DFT results

RPBE at r2SCAN's lattice gives the (Ge$_\text{Ga}$ + N$_\text{i}$) complex in GaN (charge +1, C1 but nearly Cs symmetry, local vibrational mode: the highest of 4, mainly a stretch of N-N) a harmonic vibrational wavenumber of 1268 1/cm.
PBE0-D3(BJ)/SMD//B3LYP-D4 gives the aqueous cleavage of the Si-O bond of Si(OSiH3)3-OH (a cluster model of SiO2) by water (helped by acetic acid) (3 further explicit waters, etchant at 1 mol/L, associative path) (remark: this method missed its lab check) an effective activation Gibbs energy at 25 °C (maximum rise above the lowest preceding minimum, reactants included) of 66.0 kJ/mol and a log10(k$_{Eyring}$/s⁻¹) per bond at 25 °C with 1 mol/L etchant of 1.2.